Calculated properties

Crystal, Space group, System, Functional, Result
Ti2Sn2S7Se, -, "ultrathin sheet, uniaxial strain εxx = +0.8%, x ∥ shortest lattice vector", LDA, D(E) averaged from about 0.2 eV below to about 0.2 eV above EF 0.159 states/eV per atom; 2D uniaxial stress σ (positive in tension) 0.501 N/m
cubic Mg3Sb2P4, #215, (001) in-plane biaxial strain of +3.6%, PBEsol, mean atomic volume 26 Å³/atom